First-principles data

- K2MnTe2 (Ibam): r2SCAN+rVV10 net magnetic moment 0.00 μB/atom
- KBaMg3P3 (P4/nmm): LAK net magnetic moment 0.00 μB/atom
- Na2CaHfF8 (I-4): r2SCAN meta-GGA net magnetic moment 0.00 μB/atom
- KLiMgTe2 (I-4m2): r2SCAN meta-GGA net magnetic moment 0.00 μB/atom
- BaCaBi (P6_3/mmc): r2SCAN meta-GGA net magnetic moment 0.09 μB/atom
- Rb2HfF6 (Fm-3m): DFT (PBE) net magnetic moment 0.00 μB/atom
- LiLuS2 (R-3m): r2SCAN+rVV10 net magnetic moment 0.00 μB/atom
- YTi2Ga4 (I4/mmm): r2SCAN meta-GGA net magnetic moment 0.00 μB/atom